First-principles data

SiC (F-43m), Cr on Si's site at the C core of the 90° Shockley partial, Burgers vector 1/6⟨112⟩, line along ⟨110⟩, glide plane (111), core structure: glide set, with the double-period reconstruction, one defect per 12.3 Å of line | dielectric-dependent r²SCAN hybrid on r²SCAN geometries (remark: the same calculation in r2SCAN missed its lab check in Si) | binding energy to the dislocation in charge state 0 (positive = attractive) 0.70 eV